Calculations on orthorhombic Ca3S2Se [Immm] with GW (G0W0 from HSE06) yield a calculated smallest direct gap of 4.695 eV.

Calculations on rhombohedral potassium indium sulfide (KInS2) [R3m] (lattice parameters set to TlInS2 values) with MGGAC yield a calculated smallest direct gap of 3.234 eV.

Calculations on monoclinic calcium zirconium hafnium oxide (CaZrHf2O7) [C2] ((001) in-plane biaxial strain of -1%) with DFT-r2SCAN yield a calculated smallest direct gap of 5.234 eV.

With DFT-r2SCAN, we obtain for monoclinic Sc2Te2Se [Cc] (+3% shear, axes [010] and [001]) a calculated smallest direct gap of 0.851 eV.

Calculations on Ga7AlS8 [P3m1] with HSE06+D3(BJ) yield a calculated smallest direct gap of 2.788 eV.

Calculations on hexagonal sodium aluminate [P63/mmc] (lattice parameters set to AgAlO2 values) with PBE0 yield a calculated smallest direct gap of 3.992 eV.

With r2SCAN0, we obtain for monoclinic copper cadmium aluminum sulfide (CuCdAlS3) [Cm] a calculated smallest direct gap of 2.890 eV.

With GW (G0W0 from r2SCAN), we obtain for triclinic Ge3Se4O2 [P1] ((010) in-plane biaxial strain of -2.4%) a calculated smallest direct gap of 2.809 eV.

Calculations on rhombohedral Pb2Zn3S2Se3 [R3m] with r2SCAN50 yield a calculated smallest direct gap of 3.845 eV.

Calculations on tetragonal magnesium mercury zinc selenide (Mg2HgZn2Se5) [I-4m2] (1.5 GPa) with DFT-r2SCAN yield a calculated smallest direct gap of 1.483 eV.

Calculations on fergusonite lutetium niobate [C2/c] (biaxially strained by +2% in the (001) plane, cell otherwise fixed) with DFT-HSE06 yield a calculated smallest direct gap of 5.407 eV, an E_strained − E_unstrained of 9.071 meV per atom and a mean biaxial stress (tension positive) of 5.683 GPa.

With mBJ, we obtain for tetragonal CuAl3As2Se2 [P-4m2] a calculated smallest direct gap of 1.579 eV.